Calculated properties

CuPt [P4/mmm], +2.25% shear strain between [100] and [001] / DFT (PBE) / density of states within about 0.2 eV of the Fermi level 0.911 states/eV per atom / energy relative to the unstrained cell 1.845 meV/atom / shear stress 1.921 GPa
RbN2 [I4/mmm], on the lattice of CsN2 / DFT (PBE) / density of states within about 0.2 eV of the Fermi level 0.990 states/eV per atom / mean Fermi velocity 2.322 10⁵ m/s
rhombohedral ZrTiN2 [R-3m], +1.6% (0001) biaxial strain / revPBE / density of states within about 0.2 eV of the Fermi level 0.392 states/eV per atom
tetragonal BaNi2P2 [I4/mmm], -1% (001) biaxial strain / DFT (PBEsol) / density of states within about 0.2 eV of the Fermi level 0.740 states/eV per atom / energy relative to the unstrained cell 1.459 meV/atom / mean in-plane stress, positive in tension -1.061 GPa